Calculated properties

bare Ru(0001) versus methylated amorphous SiO2 (a model of SiOCH), with 2.8 Si-CH3 and 1.4 OH per nm², initial uptake of RuO4 after the inhibitor bis(dimethylamino)dimethylsilane (100 Pa; a full layer wherever it stays), precursor at 10 Pa by transition-state theory on r2SCAN+rVV10 (no better than guessing on published processes) (remark: this method missed its lab check on sticking probabilities; first steps on ideal surfaces, not a film's selectivity; one patch of a glass that a learned potential made; the limits are for a further step that takes 1 s or no time; the slab may have a lower form; this approach missed its lab check on selectivity; uptake on Ru(0001) is rough; uptake on SiOCH may be too low) -> lower limit of log10 of the uptake-rate ratio Ru(0001)/SiOCH at 250 °C 1.1, lower limit of log10 of the uptake-rate ratio Ru(0001)/SiOCH at 350 °C 1.3, orders of magnitude by which uptake on Ru(0001) is faster than on SiOCH at 250 °C, upper limit 3.8, orders of magnitude by which uptake on Ru(0001) is faster than on SiOCH at 350 °C, upper limit 5.9